Simulation summary

Hf2Si in I4/mcm by LDA → N(E) within ~0.2 eV of E_F 0.417 states/eV per atom
HfZrMoRh in P4mm by MS-B86bl → N(E) within ~0.2 eV of E_F 0.816 states/eV per atom, ⟨v_F⟩ 3.365 10⁵ m/s
WTiN in C2/m, using the WMoN cell parameters by HSE → N(E) within ~0.2 eV of E_F 0.442 states/eV per atom
Ti2PdZn in I4/mmm by WC → N(E) within ~0.2 eV of E_F 1.091 states/eV per atom, ⟨v_F⟩ 3.813 10⁵ m/s
NbSi4GeC4 in Cm by LDA → N(E) within ~0.2 eV of E_F 0.287 states/eV per atom
Mg2SbN in R-3m, on the lattice of Mg2BiN by r²SCAN → N(E) within ~0.2 eV of E_F 0.111 states/eV per atom
MgLu3C in Pm-3m, using the MgY3C cell parameters by HSE → N(E) within ~0.2 eV of E_F 0.520 states/eV per atom
ordered TaNbGe0.5Si0.5 in P4mm, using the Ta2Zr2GeSi cell parameters by GGA-PBEsol → N(E) within ~0.2 eV of E_F 0.540 states/eV per atom
AuCu4In in P3m1 by OFR2 (remark: doubtful) → N(E) within ~0.2 eV of E_F 0.278 states/eV per atom
Pd2Tl3 in P-3m1, -2.4% biaxial (10-10) strain at constant perpendicular cell length by optB88-vdW → N(E) within ~0.2 eV of E_F 0.285 states/eV per atom
Ti3CuAl2 in P4/mmm by LDA → N(E) within ~0.2 eV of E_F 0.789 states/eV per atom
MgVGe in P4/nmm, at p = 2 GPa by r²SCAN → N(E) within ~0.2 eV of E_F 0.517 states/eV per atom
Ti3PtN in Pm-3m, on the lattice of Cr3PtN by OFR2 → N(E) within ~0.2 eV of E_F 0.590 states/eV per atom
Nb7Pt in I4/mmm by HSE → N(E) within ~0.2 eV of E_F 0.561 states/eV per atom, G_H 73.59 GPa, Young's modulus (Voigt–Reuss–Hill average) 197.0 GPa, C11 289.4 GPa, C12 178.3 GPa, C13 142.7 GPa
NbW3MoC5 in P3m1 by rSCAN → N(E) within ~0.2 eV of E_F 0.255 states/eV per atom
TaV2C2 in R-3m by r²SCAN+SOC → N(E) within ~0.2 eV of E_F 0.493 states/eV per atom
OsTlOCl4 in C2/m, (100)-plane biaxial strain: +1% by rVV10 → N(E) within ~0.2 eV of E_F 0.571 states/eV per atom, energy relative to the unstrained structure 2.210 meV/atom, average in-plane normal stress (+ tensile, − compressive) 1.515 GPa
Zr3Ti3Ge2As in P-62m, (0001)-plane biaxial strain: -1% by LDA → N(E) within ~0.2 eV of E_F 0.392 states/eV per atom
Ti3TaIn2C2 in P3m1 by OFR2 → N(E) within ~0.2 eV of E_F 0.370 states/eV per atom
SrZn2Ag3 in P6/mmm, on the lattice of SrMg2Ag3 by GGA-PBEsol → N(E) within ~0.2 eV of E_F 0.319 states/eV per atom, ħω_p (directional average) 6.049 eV, free-carrier plasma energy in the ab plane 5.094 eV, ħω_p,c 7.608 eV, orientation-averaged ρλ product 13.12 10⁻¹⁶ Ω m², in-plane ρ_0 × λ (⊥ c) 16.94 10⁻¹⁶ Ω m²
YTiInGa in F-43m by rev-vdW-DF2 (remark: not the ground state) → N(E) within ~0.2 eV of E_F 1.138 states/eV per atom, ⟨v_F⟩ 2.389 10⁵ m/s, near-E_F spin polarization 49.79 %, largest local magnetic moment (spin contribution) 0.755 μ_B
PdAg3 in I4/mmm by r²SCAN → N(E) within ~0.2 eV of E_F 0.260 states/eV per atom, ħω_p (directional average) 7.431 eV, free-carrier plasma energy in the ab plane 7.259 eV, ħω_p,c 7.762 eV, orientation-averaged ρλ product 10.60 10⁻¹⁶ Ω m², in-plane ρ_0 × λ (⊥ c) 11.05 10⁻¹⁶ Ω m²
YMn2Ga2C in P4/mmm by HSE → N(E) within ~0.2 eV of E_F 0.325 states/eV per atom, near-E_F spin polarization -9.20 %, G_H 71.44 GPa, Young's modulus (Voigt–Reuss–Hill average) 173.0 GPa, C11 210.1 GPa, C12 47.64 GPa
YV2Sn2 in I4/mmm by GGA-PBEsol → N(E) within ~0.2 eV of E_F 0.511 states/eV per atom
B2 ruthenium monoaluminide in Pm-3m by HSE → N(E) within ~0.2 eV of E_F 0.632 states/eV per atom, ⟨v_F⟩ 6.712 10⁵ m/s
FeRhCu4 in Amm2 by vdW-DF-C09 → N(E) within ~0.2 eV of E_F 0.631 states/eV per atom, near-E_F spin polarization -44.59 %, largest local magnetic moment (spin contribution) 2.807 μ_B
α-elemental tin in Fd-3m, at p = 2 GPa by HSE → N(E) within ~0.2 eV of E_F 0.007 states/eV per atom
RhCu in P4/nmm by HSE → N(E) within ~0.2 eV of E_F 0.526 states/eV per atom, ⟨v_F⟩ 4.557 10⁵ m/s
Zr2PdSb3 in P-4m2 by r²SCAN → N(E) within ~0.2 eV of E_F 0.472 states/eV per atom
Sn3Si7 in I-4m2, at 1.5 GPa by LAK → N(E) within ~0.2 eV of E_F 0.089 states/eV per atom
ScGe2 in Cmcm, +2% biaxial strain in the (001) plane by mBEEF → N(E) within ~0.2 eV of E_F 0.408 states/eV per atom, energy relative to the unstrained structure 8.683 meV/atom, average in-plane normal stress (+ tensile, − compressive) 2.967 GPa
ordered PtSe1.5Te0.5 in P3m1, at p = 2 GPa by r²SCAN+rVV10 → N(E) within ~0.2 eV of E_F 0.276 states/eV per atom